DFT results

When a neutral arsenic-site vacancy (site 6 of 6) in InGa3Al2As6 (P1) (24-atom cell) is calculated with r2SCAN meta-GGA, the average nearest-neighbor outward relaxation at the defect site is -0.150 Å and the max. displacement of host atoms is 0.532 Å.
We ran r2SCAN meta-GGA on a neutral silver-site vacancy in Zr4CoAg (P4/mmm) (24-atom cell) and found that its average nearest-neighbor outward relaxation at the defect site is -0.020 Å and its max. displacement of host atoms is 0.034 Å.
We ran r2SCAN meta-GGA on a neutral zinc-site vacancy in Cd3ZnSTe3 (Amm2) (32-atom cell) and found that its average nearest-neighbor outward relaxation at the defect site is 0.159 Å and its max. displacement of host atoms is 0.446 Å.
We ran r2SCAN meta-GGA on a neutral arsenic-site vacancy in NaCl-type InAs (32-atom cell) and found that its average nearest-neighbor outward relaxation at the defect site is 0.122 Å and its max. displacement of host atoms is 0.122 Å.
We ran DFT (PBEsol) on a neutral silicon-site vacancy (next to 1 Ge and 3 Si) in Sn6GeSi3 (P1) (30-atom cell) (remark: doubtful: a label or description may not fit the structure that was computed) and found that its average nearest-neighbor outward relaxation at the defect site is -0.474 Å.
When a neutral Au vacancy (site 4 of 5) in Au12AgZn3 (P4/mmm) (32-atom cell) is calculated with r2SCAN meta-GGA, the average nearest-neighbor outward relaxation at the defect site is -0.080 Å and the max. displacement of host atoms is 0.313 Å.
We ran r2SCAN meta-GGA on a neutral Al vacancy in YbAl2Si2 (P-3m1) (30-atom cell) and found that its average nearest-neighbor outward relaxation at the defect site is -0.001 Å and its max. displacement of host atoms is 0.108 Å.
We ran r2SCAN meta-GGA on a neutral silver-on-titanium antisite in K2Ag2TiS4 (C222) (36-atom cell) and found that its average nearest-neighbor outward relaxation at the defect site is 0.204 Å and its max. displacement of host atoms is 0.212 Å.
When a neutral O vacancy (next to 2 Ge and 1 Si) in HfGe2SiO8 (C2/m) (24-atom cell) is calculated with HSE06 hybrid DFT, the average nearest-neighbor outward relaxation at the defect site is -0.082 Å and the max. displacement of host atoms is 0.718 Å.
When a neutral tin-site vacancy (5-fold site) in EuZn2Sn2 (P4/nmm) (30-atom cell) is calculated with DFT (PBEsol), the average nearest-neighbor outward relaxation at the defect site is -0.755 Å and the max. displacement of host atoms is 1.946 Å.
When a neutral calcium-site vacancy (12-fold site) in Ca2La2Ru (P4/mmm) (30-atom cell) is calculated with r2SCAN meta-GGA, the average nearest-neighbor outward relaxation at the defect site is -0.023 Å and the max. displacement of host atoms is 0.170 Å.
We ran HSE06 hybrid DFT on a neutral cadmium-on-zinc antisite in MgCd2ZnO4 (P2/m) (32-atom cell) and found that its average nearest-neighbor outward relaxation at the defect site is 0.104 Å and its max. displacement of host atoms is 0.109 Å.